Relaxed structures from a DFT study of interstitial Cu at the perfect screw dislocation in ZnSe (F-43m)

They can include metastable forms and reference structures, such as a clean host or a free molecule. Learned potentials proposed many of the starting structures, and made any amorphous part.

The defect in the dipole's cell (CuSe288Zn288, charge -1), relaxed in r2SCAN:
577
Lattice="21.2817 -19.6264 2.0022 20.5827 19.6264 -2.0039 0 0 16.0278" pbc="T T T"
Zn 30.054 10.256 -0.937
Se 13.795 9.331 -0.826
Se 27.722 9.48 -0.737
Zn 16.114 10.136 -0.666
Se 16.12 12.586 -0.672
Se 25.41 6.191 -0.551
Se 20.764 9.385 -0.576
Zn 23.068 10.237 -0.594
Zn 18.423 13.433 -0.551
Zn 25.381 13.531 -0.622
Se 18.462 6.077 -0.539
Zn 20.76 6.933 -0.502
Se 23.073 12.689 -0.549
Zn 18.478 3.627 -0.354
Se 18.409 15.884 -0.415
Zn 20.702 16.742 -0.368
Se 20.617 19.189 -0.09
Se 20.953 -0.44 0.044
Zn 23.223 0.433 0.029
Se 27.79 -0.386 0.078
Zn 16.343 0.339 0.052
Se 14.083 -0.514 0.161
Zn 21.038 -2.886 0.318
Se 5.659 2.924 0.311
Se 25.715 -3.645 0.409
Zn 14.11 -2.932 0.543
Zn 28.041 -2.866 0.51
Zn 35.893 3.571 0.508
Zn 7.93 3.799 0.58
Se 7.963 6.228 0.709
Se 30.409 -6.934 0.791
Zn 33.09 0.437 0.833
Se 33.507 2.856 0.834
Zn 11.806 -6.161 0.921
Se 11.803 -3.725 0.945
Se 10.299 9.392 0.944
Zn 32.748 -6.189 1.046
Se 32.761 -3.732 1.005
Zn 31.221 7.005 0.979
Se 31.22 9.445 1.047
Zn 10.311 6.934 1.051
Zn 12.63 10.162 1.149
Se 9.468 -6.92 1.173
Se 12.675 2.721 1.31
Se 14.968 6.04 1.33
Se 28.883 6.256 1.26
Se 17.288 9.321 1.345
Zn 26.552 10.288 1.287
Zn 14.95 13.407 1.313
Zn 35.072 -2.927 1.392
Zn 7.111 -2.846 1.429
Zn 28.823 3.837 1.369
Zn 17.28 6.868 1.443
Se 24.243 9.443 1.403
Zn 19.59 10.177 1.424
Se 19.597 12.63 1.446
Se 26.559 12.737 1.36
Se 4.784 -3.639 1.539
Zn 14.976 3.573 1.516
Se 21.938 6.136 1.511
Zn 24.234 6.995 1.454
Zn 21.899 13.482 1.466
Se 26.576 2.928 1.632
Se 21.884 15.935 1.61
Se 19.668 2.822 1.68
Zn 21.952 3.689 1.686
Se 6.899 -0.372 1.811
Se 35.061 -0.511 1.872
Zn 2.308 0.437 1.912
Zn 37.321 0.378 1.917
Zn 19.786 0.384 2.021
Se 17.515 -0.479 2.076
Se 24.396 -0.397 2.063
Zn 12.789 0.286 2.071
Zn 26.643 0.509 2.057
Zn 9.005 0.637 2.235
Se 20.017 -16.801 2.291
Zn 22.309 -15.936 2.27
Se 22.221 -3.69 2.341
Zn 4.485 3.745 2.328
Se 22.285 -13.487 2.449
Zn 17.572 -2.922 2.361
Zn 24.521 -2.849 2.38
Se 37.121 2.788 2.439
Zn 17.618 -12.743 2.528
Zn 24.587 -12.635 2.505
Zn 19.932 -9.442 2.538
Se 19.935 -6.988 2.51
Zn 22.239 -6.144 2.492
Se 15.281 -3.762 2.538
Se 17.624 -10.287 2.615
Se 24.592 -10.184 2.559
Se 26.914 -6.893 2.603
Zn 15.29 -6.202 2.642
Se 29.258 -3.62 2.577
Se 9.141 3.01 2.607
Se 15.301 -13.585 2.661
Zn 26.904 -9.35 2.68
Zn 12.978 -9.436 2.83
Zn 29.244 -6.096 2.758
Se 12.973 -6.992 2.896
Se 31.787 -0.436 2.88
Zn 32.43 3.751 2.9
Se 32.395 6.179 2.945
Zn 31.607 -2.902 2.977
Zn 10.654 -2.844 2.977
Se 33.911 -7.011 3.078
Se 11.477 6.083 3.101
Zn 30.051 10.267 3.086
Zn 8.305 -6.08 3.214
Se 10.78 -0.444 3.236
Zn 11.522 3.623 3.219
Se 13.794 9.329 3.179
Se 30.052 3.068 3.349
Zn 13.805 6.873 3.301
Zn 27.702 7.05 3.284
Se 27.719 9.488 3.276
Zn 16.118 10.121 3.33
Se 16.131 12.567 3.306
Se 36.227 -3.773 3.402
Se 8.31 -3.619 3.378
Se 20.763 9.385 3.432
Zn 23.067 10.238 3.413
Zn 18.427 13.432 3.448
Zn 25.381 13.532 3.386
Se 18.461 6.078 3.468
Se 25.407 6.194 3.459
Zn 20.759 6.934 3.504
Se 23.071 12.69 3.46
Zn 38.52 -2.925 3.596
Zn 3.601 -2.844 3.574
Se 16.186 2.772 3.572
Zn 25.399 3.754 3.625
Se 18.422 15.883 3.576
Zn 20.713 16.741 3.632
Zn 29.901 0.714 3.652
Se 23.127 2.874 3.71
Zn 18.477 3.628 3.651
Se 38.458 -0.48 3.898
Se 3.48 -0.393 3.877
Zn 40.733 0.388 3.941
Zn 5.734 0.505 3.863
Se 20.639 19.19 3.898
Se 20.952 -0.438 4.05
Zn 33.862 0.307 4.012
Zn 23.222 0.434 4.033
Se 27.842 -0.37 4.101
Zn 16.344 0.34 4.057
Se 14.083 -0.513 4.168
Se 23.484 -16.75 4.251
Zn 18.84 -15.982 4.328
Zn 21.04 -2.885 4.324
Se 5.66 2.924 4.318
Se 18.747 -3.732 4.375
Se 25.719 -3.639 4.416
Se 18.807 -13.533 4.508
Se 25.76 -13.438 4.509
Zn 21.113 -12.685 4.464
Se 21.11 -10.233 4.537
Se 23.42 -6.934 4.507
Zn 18.765 -6.181 4.512
Zn 28.045 -2.855 4.526
Zn 35.91 3.599 4.506
Zn 16.464 -9.463 4.634
Zn 23.417 -9.389 4.556
Se 16.46 -7.015 4.635
Zn 25.73 -6.101 4.583
Zn 14.111 -2.931 4.551
Zn 7.931 3.798 4.588
Zn 14.16 -12.716 4.702
Zn 28.065 -12.603 4.696
Se 28.074 -10.158 4.703
Se 33.607 2.738 4.74
Se 7.962 6.226 4.717
Se 14.145 -10.267 4.806
Se 30.408 -6.939 4.798
Zn 30.41 -9.399 4.914
Zn 11.807 -6.158 4.931
Se 11.804 -3.722 4.954
Se 32.745 -3.733 5.022
Zn 31.227 6.989 4.99
Se 10.296 9.387 4.951
Zn 32.744 -6.181 5.052
Zn 10.31 6.931 5.059
Se 31.222 9.432 5.058
Se 9.468 -6.912 5.187
Zn 12.626 10.156 5.155
Se 12.674 2.721 5.317
Se 14.968 6.04 5.337
Se 28.882 6.256 5.27
Zn 26.547 10.292 5.298
Zn 14.964 13.34 5.299
Zn 35.064 -2.946 5.398
Zn 7.11 -2.845 5.439
Zn 28.831 3.835 5.38
Se 17.283 9.325 5.354
Se 24.24 9.445 5.412
Zn 19.587 10.178 5.43
Se 26.557 12.741 5.369
Se 4.783 -3.638 5.548
Zn 14.976 3.573 5.522
Se 21.934 6.137 5.518
Zn 17.279 6.871 5.451
Zn 24.23 6.997 5.462
Se 19.592 12.632 5.453
Zn 21.895 13.484 5.474
Se 26.578 2.929 5.638
Se 21.878 15.937 5.621
Se 19.664 2.823 5.686
Zn 21.947 3.689 5.691
Se 6.896 -0.372 5.822
Se 35.041 -0.545 5.903
Zn 37.299 0.333 5.937
Zn 2.325 0.441 5.911
Zn 19.784 0.383 6.026
Se 17.513 -0.48 6.083
Se 24.391 -0.398 6.064
Zn 12.788 0.287 6.078
Zn 26.638 0.506 6.051
Zn 9.002 0.636 6.246
Se 20.019 -16.799 6.299
Zn 22.311 -15.936 6.278
Se 22.221 -3.689 6.348
Zn 4.486 3.746 6.335
Zn 17.571 -2.923 6.368
Zn 24.521 -2.849 6.387
Se 37.121 2.766 6.44
Se 22.286 -13.487 6.457
Zn 17.633 -12.733 6.536
Zn 24.587 -12.637 6.512
Zn 19.937 -9.438 6.545
Se 19.936 -6.985 6.518
Zn 22.24 -6.143 6.499
Se 15.28 -3.763 6.545
Se 17.629 -10.28 6.623
Se 24.59 -10.186 6.566
Se 26.907 -6.9 6.61
Se 29.243 -3.638 6.586
Se 9.14 3.009 6.615
Se 15.32 -13.568 6.667
Zn 26.902 -9.355 6.686
Zn 15.29 -6.204 6.65
Zn 12.978 -9.44 6.84
Zn 29.235 -6.106 6.762
Se 31.676 -0.467 6.794
Zn 32.457 3.641 6.837
Se 12.972 -6.995 6.905
Se 32.407 6.097 6.923
Zn 31.582 -2.879 7.003
Zn 10.654 -2.844 6.986
Se 33.906 -7.02 7.084
Se 11.476 6.082 7.109
Zn 30.052 10.258 7.094
Zn 8.303 -6.077 7.227
Se 10.779 -0.444 7.244
Zn 11.522 3.622 7.227
Se 13.793 9.326 7.186
Se 36.278 -3.855 7.346
Se 30.057 3.031 7.341
Zn 13.805 6.871 7.308
Zn 27.699 7.05 7.288
Se 27.717 9.488 7.283
Zn 16.116 10.121 7.345
Se 16.123 12.568 7.33
Se 8.31 -3.618 7.388
Se 20.76 9.387 7.439
Zn 23.063 10.239 7.421
Zn 25.377 13.534 7.394
Se 18.458 6.08 7.476
Se 25.403 6.194 7.464
Zn 20.757 6.935 7.512
Se 23.068 12.691 7.467
Zn 18.422 13.427 7.459
Zn 38.541 -2.936 7.593
Zn 3.596 -2.842 7.583
Zn 29.855 0.669 7.64
Se 16.184 2.772 7.579
Zn 25.392 3.754 7.625
Se 18.412 15.879 7.592
Zn 20.705 16.741 7.644
Se 23.121 2.873 7.714
Zn 18.475 3.629 7.659
Se 38.527 -0.49 7.875
Se 3.473 -0.392 7.889
Zn 40.783 0.393 7.93
Zn 5.728 0.504 7.874
Se 20.624 19.188 7.922
Zn 33.621 0.348 7.953
Zn 23.216 0.434 8.034
Se 20.947 -0.44 8.055
Se 27.791 -0.381 8.115
Zn 16.343 0.339 8.064
Se 14.082 -0.515 8.175
Se 23.486 -16.749 8.26
Zn 18.833 -15.993 8.338
Zn 21.036 -2.887 8.331
Se 5.659 2.924 8.326
Se 18.743 -3.736 8.382
Se 25.712 -3.646 8.426
Se 18.808 -13.54 8.517
Se 25.76 -13.438 8.517
Zn 21.111 -12.689 8.472
Se 21.109 -10.237 8.545
Se 23.417 -6.938 8.516
Zn 18.761 -6.185 8.52
Zn 28.037 -2.856 8.528
Zn 35.909 3.572 8.494
Zn 16.459 -9.471 8.642
Zn 23.416 -9.392 8.564
Se 16.457 -7.022 8.643
Zn 25.727 -6.106 8.592
Zn 14.11 -2.933 8.558
Zn 7.93 3.797 8.596
Zn 14.155 -12.735 8.705
Zn 28.065 -12.605 8.703
Se 28.072 -10.16 8.71
Se 7.962 6.226 8.725
Se 14.141 -10.283 8.814
Se 30.403 -6.946 8.803
Se 33.593 2.72 8.762
Zn 30.408 -9.404 8.922
Zn 11.806 -6.162 8.939
Se 11.803 -3.726 8.961
Se 32.743 -3.745 9.031
Zn 31.241 6.946 8.968
Se 10.296 9.386 8.959
Zn 32.736 -6.19 9.058
Zn 10.31 6.93 9.066
Se 31.226 9.4 9.054
Se 9.468 -6.919 9.194
Zn 12.628 10.153 9.162
Zn 35.103 -3.095 9.316
Se 12.675 2.72 9.325
Zn 28.826 3.829 9.349
Se 14.968 6.039 9.345
Se 28.885 6.247 9.266
Zn 26.545 10.292 9.303
Zn 14.958 13.357 9.326
Zn 7.108 -2.844 9.447
Se 17.282 9.326 9.367
Se 24.238 9.445 9.418
Zn 19.586 10.178 9.44
Se 26.555 12.74 9.375
Se 35.17 -0.679 9.514
Zn 14.976 3.573 9.53
Se 21.933 6.136 9.525
Zn 17.278 6.872 9.461
Zn 24.228 6.997 9.468
Se 19.589 12.632 9.464
Zn 21.893 13.483 9.483
Se 4.78 -3.637 9.557
Se 26.569 2.93 9.638
Se 21.875 15.936 9.63
Se 19.662 2.822 9.693
Zn 21.945 3.689 9.697
Se 6.895 -0.371 9.83
Zn 37.357 0.339 9.89
Zn 2.314 0.437 9.928
Zn 19.781 0.382 10.033
Se 17.511 -0.482 10.09
Se 24.369 -0.402 10.074
Zn 12.788 0.286 10.085
Zn 26.607 0.51 10.057
Se 20.02 -16.8 10.31
Zn 22.309 -15.934 10.287
Zn 9.002 0.636 10.254
Zn 4.484 3.745 10.343
Se 22.214 -3.694 10.356
Zn 17.568 -2.926 10.375
Zn 24.513 -2.853 10.393
Se 22.286 -13.486 10.466
Zn 17.623 -12.744 10.54
Zn 24.588 -12.635 10.52
Se 19.932 -6.991 10.525
Zn 22.235 -6.148 10.506
Se 37.092 2.746 10.452
Se 17.623 -10.29 10.63
Se 24.593 -10.183 10.574
Zn 19.931 -9.445 10.552
Se 26.917 -6.892 10.617
Se 15.278 -3.768 10.553
Se 29.273 -3.615 10.586
Se 9.141 3.009 10.623
Se 15.311 -13.59 10.672
Zn 26.905 -9.349 10.694
Zn 15.286 -6.209 10.657
Zn 12.975 -9.452 10.845
Zn 29.247 -6.088 10.766
Se 12.97 -7.005 10.911
Zn 32.409 3.607 10.853
Se 32.4 6.074 10.928
Zn 10.653 -2.845 10.992
Zn 31.616 -2.831 11.008
Se 31.865 -0.407 10.957
Se 33.907 -7.023 11.09
Se 11.477 6.083 11.116
Zn 30.055 10.251 11.084
Zn 8.301 -6.078 11.231
Zn 11.522 3.623 11.234
Se 13.794 9.329 11.194
Se 10.779 -0.445 11.251
Se 30.023 2.998 11.319
Zn 13.806 6.873 11.316
Zn 27.701 7.046 11.285
Se 27.719 9.484 11.284
Se 36.242 -3.826 11.391
Se 8.309 -3.619 11.395
Se 20.761 9.386 11.447
Zn 16.114 10.131 11.356
Zn 23.065 10.238 11.429
Se 16.119 12.581 11.35
Zn 25.377 13.532 11.401
Zn 29.858 0.617 11.531
Se 18.459 6.079 11.485
Se 25.404 6.194 11.469
Zn 20.758 6.934 11.52
Se 23.068 12.69 11.475
Zn 18.421 13.431 11.469
Zn 38.524 -2.944 11.605
Zn 3.593 -2.844 11.592
Se 16.186 2.771 11.587
Zn 25.389 3.755 11.627
Se 18.405 15.883 11.603
Cu 34.899 -0.616 11.744
Se 23.119 2.872 11.721
Zn 18.476 3.628 11.668
Zn 20.7 16.74 11.652
Se 38.46 -0.493 11.907
Se 3.472 -0.393 11.899
Zn 5.727 0.504 11.883
Se 20.614 19.188 11.928
Zn 23.206 0.433 12.045
Zn 40.739 0.382 11.951
Se 20.941 -0.443 12.064
Se 27.796 -0.387 12.1
Zn 16.343 0.339 12.072
Se 14.083 -0.516 12.182
Se 23.483 -16.75 12.268
Zn 18.814 -16.004 12.348
Zn 21.033 -2.89 12.339
Se 5.66 2.924 12.333
Se 18.741 -3.739 12.389
Se 25.711 -3.65 12.429
Se 18.797 -13.551 12.524
Se 25.76 -13.438 12.524
Zn 21.103 -12.696 12.479
Se 23.416 -6.941 12.522
Zn 18.758 -6.189 12.527
Zn 28.033 -2.86 12.515
Zn 35.889 3.548 12.53
Se 21.105 -10.242 12.551
Zn 16.454 -9.478 12.648
Zn 23.412 -9.396 12.57
Zn 25.726 -6.11 12.596
Zn 14.109 -2.934 12.565
Zn 7.931 3.799 12.602
Zn 14.146 -12.751 12.708
Zn 28.064 -12.604 12.71
Se 28.073 -10.158 12.718
Se 16.454 -7.028 12.65
Se 7.962 6.228 12.731
Se 14.137 -10.297 12.82
Se 30.405 -6.94 12.81
Zn 30.409 -9.401 12.928
Zn 11.805 -6.163 12.943
Se 33.497 2.829 12.888
Se 11.803 -3.727 12.967
Se 32.762 -3.749 13.028
Zn 32.971 0.431 12.987
Zn 31.234 6.962 12.959
Se 10.298 9.391 12.966
Zn 32.743 -6.2 13.067
Zn 10.311 6.933 13.073
Se 31.223 9.412 13.054
Se 9.468 -6.925 13.194
Zn 12.63 10.157 13.171
Se 12.675 2.721 13.332
Zn 28.818 3.825 13.335
Se 28.885 6.244 13.264
Zn 26.55 10.288 13.308
Zn 14.955 13.389 13.345
Zn 35.091 -3.001 13.389
Se 14.968 6.041 13.352
Se 17.283 9.329 13.374
Se 24.242 9.443 13.424
Zn 19.587 10.179 13.447
Se 26.559 12.737 13.38
Zn 7.107 -2.845 13.453
Zn 14.977 3.574 13.538
Se 21.937 6.135 13.533
Zn 17.278 6.874 13.467
Zn 24.232 6.995 13.475
Se 19.591 12.633 13.471
Zn 21.894 13.484 13.49
Se 4.78 -3.639 13.564
Se 26.567 2.927 13.641
Se 21.874 15.937 13.636
Se 19.666 2.821 13.701
Zn 21.949 3.688 13.708
Se 6.895 -0.372 13.837
Zn 37.308 0.338 13.949
Zn 2.306 0.436 13.933
Se 35.063 -0.615 13.991
Zn 19.783 0.382 14.045
Se 17.512 -0.481 14.099
Se 24.375 -0.404 14.076
Zn 12.788 0.286 14.092
Zn 26.613 0.508 14.051
Se 20.008 -16.807 14.316
Zn 22.302 -15.94 14.292
Zn 9.001 0.636 14.261
Zn 4.483 3.745 14.348
Se 22.216 -3.695 14.362
Zn 17.569 -2.925 14.383
Zn 24.516 -2.854 14.398
Se 22.281 -13.491 14.472
Zn 17.611 -12.753 14.547
Zn 24.584 -12.638 14.527
Se 19.931 -6.993 14.531
Zn 22.235 -6.149 14.513
Se 37.097 2.756 14.469
Se 17.619 -10.296 14.636
Se 24.59 -10.186 14.58
Zn 19.927 -9.448 14.558
Se 26.913 -6.895 14.624
Se 15.278 -3.767 14.559
Se 29.256 -3.621 14.59
Se 9.141 3.01 14.629
Se 15.296 -13.605 14.682
Zn 26.903 -9.352 14.701
Zn 15.287 -6.208 14.663
Zn 12.974 -9.448 14.848
Zn 29.243 -6.099 14.775
Se 12.97 -7.002 14.916
Zn 32.384 3.755 14.912
Zn 31.607 -2.928 14.992
Zn 10.653 -2.845 14.998
Se 31.767 -0.431 14.997
Se 32.383 6.181 14.963
Se 33.912 -7.017 15.1
Se 11.477 6.084 15.122
Zn 8.304 -6.081 15.233
Zn 11.522 3.624 15.241
Se 10.779 -0.445 15.257
Se 30.013 3.067 15.343
Zn 13.806 6.874 15.323
Zn 27.708 7.04 15.293
Se 36.234 -3.795 15.434
Se 8.311 -3.621 15.398
Zn 29.79 0.718 15.545
Zn 38.523 -2.937 15.623
Zn 3.593 -2.843 15.598
Se 16.186 2.772 15.593
Zn 25.4 3.751 15.64
Se 23.128 2.872 15.73
Se 38.469 -0.488 15.928
Se 3.468 -0.393 15.904
Zn 5.724 0.504 15.888
Zn 40.741 0.385 15.964
Se 23.482 -16.751 16.272
Zn 18.818 -15.997 16.354
Se 18.745 -3.735 16.396
Se 18.796 -13.546 16.53
Se 25.76 -13.438 16.53
Zn 21.103 -12.693 16.486
Se 23.417 -6.939 16.528
Zn 18.762 -6.184 16.533
Se 21.105 -10.24 16.557
Zn 23.413 -9.394 16.577
Zn 25.727 -6.107 16.604
Zn 14.154 -12.726 16.719
Zn 28.065 -12.602 16.717
Se 28.075 -10.156 16.724
Zn 16.46 -9.468 16.654
Se 16.458 -7.02 16.656
Se 14.142 -10.276 16.826
Zn 30.411 -9.396 16.936
